First-principles data

initially clean Al(111) with 29.0 H atoms added per nm², recoil ejection of Al from the surface, kick along the outward normal to the Al atom, which has 6 Al-H and 1 Al-Al bonds to the surface and lies 1.93 Å below the highest atom, 0.83 nm² cell at 0 K, one trajectory after a recoil of 6.317 eV, the departing fragment being the kicked atoms with any ligands that hung on them, less any that have broken away by r2SCAN molecular dynamics → peak retarding force on the leaving fragment 3.29 eV/Å, rise of the departing fragment at the greatest force 0.53 angstrom
aqueous cleavage of the Si-O bond of Si(NH2)2(OH)-OSiH3 (a cluster model of silicon oxynitride) by HO2⁻ (keeping its O-O bond), 3 extra explicit H2O, [etchant] = 1 M, associative pathway by LC-ωPBE-D3(BJ)/SMD//B3LYP-D4 (remark: this method missed its lab check; probably overstates the barrier, as another protonated group would leave first) → activation free energy at 25 °C (largest rise from the reactants or any earlier minimum, on or off the pathway) 62.0 kJ/mol, log₁₀(k_TST/s⁻¹) per bond (25 °C, [etchant] = 1 M) 1.9
amorphous SiO₂ sandwiched between TiN(001) electrodes with 1.7 additional O atoms/nm², N atom (bonded to 1 Si at 1.72 Å and 5 Ti at 2.16 to 2.66 Å; 3.0 Å from the defect's centre; 0.5 Å outside the electrode's outer plane) at an N vacancy (in the electrode's outer plane) in a stack by r2SCAN ΔSCF (remark: atoms' shifts narrowly missed their lab check; one small model of the interface) → ΔBE (N 1s, same atom, with defect minus without) 0.24 eV
4H-SiC (space group P6₃mc), vacancy-H pair (V_C–Hᵢ), C(h) site, total magnetization 1 μ_B (q = +2) and 0 μ_B (q = +1), metastable structure at q = +1 by HISS (remark: one charge is never the lowest (negative U); such values missed their lab check) → vertical transition energy for radiative electron capture, initial charge state +2 1.82 eV, vertical absorption energy for exciting an electron from the defect at charge +1 to the conduction band 3.32 eV, vertical emission energy for radiative capture of a hole by the defect in charge state +1 0.36 eV, vertical optical transition energy for hole ionization at q = +2 1.86 eV
single Sb-for-Ta substitution 3.3 Å deep in the N-terminated ε-TaN(101̄1) slab by rev-vdW-DF2 → Sb z-coordinate relative to the top atoms of the clean slab (positive towards vacuum) -3.33 angstrom, deviation of the antimony atom from the regular lattice position 0.03 angstrom, distance between Sb and the closest N atom 2.19 angstrom, distance between Sb and the closest Ta atom 2.87 angstrom, Bader net atomic charge Q(Sb) 0.70 e, greatest distance moved by a host atom 0.25 angstrom
reaction Cu(hfac)2(g) + Al(CH3)3(g) → CuAl(s) + 7/4 Hhfac(g) + 3/4 CH3CCH(g) + 3/2 CH3F(g) + 1/2 CO(g), Hhfac: hexafluoroacetylacetone (enol), hfac: hexafluoroacetylacetonate by ωB97M-V with measured sublimation enthalpies and rev-vdW-DF2's formation energy of the solid (remark: this method missed its lab check) → ΔHr at 298 K 1.05 eV
N in-diffusion at Si-terminated ZrSi₂(021), axes c < a < b, the most weakly bound atom of an adsorbed layer of 9.8 N atoms/nm² (6 per cell), with the others left on the surface, from its most stable site up to 2.58 Å deep to that 2.58 to 5.16 Å deep by rev-vdW-DF2 + harmonic transition-state theory (remark: not checked against measurements; the layer reconstructs the surface, and other reconstructions may be lower; metastable, as a structure with one of the layer's atoms under the surface lies lower) → common logarithm of the first-order rate constant (s⁻¹) at 200 °C -10.5, common logarithm of the first-order rate constant (s⁻¹) at 300 °C -6.4, common logarithm of the first-order rate constant (s⁻¹) at 400 °C -3.5
reaction HfCp2Cl2* + H* → HfCp2Cl* + HCl* on Hf/N-terminated HfN(100) by harmonic transition-state theory on optB88-vdW//rev-vdW-DF2 (remark: the same calculation in rev-vdW-DF2 missed its lab check on barriers; only an estimate, as no saddle converged; a reactant or product has no intact minimum) → log10(kf/s⁻¹) at 200 °C, per site at unit coverages -13.1, log10(kf/s⁻¹) at 300 °C, per site at unit coverages -8.7, log10(kf/s⁻¹) at 400 °C, per site at unit coverages -5.6
one additional Cl atom incorporated in an amorphous Ta₄N matrix, average over simulation cells, lowest-energy site half occupied, in equilibrium with Cl₂ treated as an ideal gas by r²SCAN (remark: not checked against measurements; a most stable site has a host atom moved to another place, and a lower one may have been missed; a learned potential made the glass) → decadic logarithm of the 25 °C gas pressure in bars -7.8, decadic logarithm of the 100 °C gas pressure in bars -4.4, decadic logarithm of the 400 °C gas pressure in bars 1.5
atomic B adlayer on Rh(100), supercell area of 1.16 nm² by r2SCAN+rVV10//rev-vdW-DF2 → E_form per adsorbate (mean, 0.9 nm⁻², reference states BH₃(g), H₂(g)) -2.52 eV, E_form per adsorbate (mean, 2.6 nm⁻², reference states BH₃(g), H₂(g)) -2.51 eV, E_form per adsorbate (mean, 5.2 nm⁻², reference states BH₃(g), H₂(g)) -2.39 eV, E_form per adsorbate (mean, 7.7 nm⁻², reference states BH₃(g), H₂(g)) -2.25 eV
GaP, Ba dopant on a Ga site (BaGa) by r²SCAN → number of unpaired electrons in the +1 charge state 0.0, number of unpaired electrons in the 0 charge state 1, number of unpaired electrons in the -1 charge state 0.0, Ba local moment for q = 0 (PAW sphere) 0.04 μB
otherwise bare Si(001)-(2×1), reaction CH3* + H* → CH4(g) (recombinative desorption) at facing atoms of two dimer rows (Ge-CH3 and Ge-H), 2.36 nm² supercell by HSE06-D3(BJ)//r2SCAN+rVV10 (remark: r2SCAN+rVV10 missed its lab check on barriers; a bare dimer is flat rather than buckled in some state; a state with two lone dangling bonds may have a lower, spin-polarized form; its electronic state is in doubt) → activation energy of the reverse reaction starting from the adsorbed products 1.23 eV